DFT results

crystal & system & functional & remark & result \\
\hline
wz-GaN with a cation-site Y concentration of 50% & stress-free, one quasi-random Ga24Y24N48 cell & r2SCAN & the same calculation in r2SCAN+rVV10 missed its lab check & ε∞ (E ⊥ c) 6.04; ε∞ (E ∥ c) 6.12 \\
gas-phase abstraction Co(acac)2 + H → Co(CH3C(O)CHC(CH2)O)(acac) + H2 & acac: acetylacetonate & ωB97M-V//ωB97X-D3(BJ) & - & transmission coefficient κ (Eckart tunneling, highest TS, 100 °C) 4.7; transmission coefficient κ (Eckart tunneling, highest TS, 200 °C) 2.5; transmission coefficient κ (Eckart tunneling, highest TS, 300 °C) 1.9; transmission coefficient κ (Eckart tunneling, highest TS, 400 °C) 1.6 \\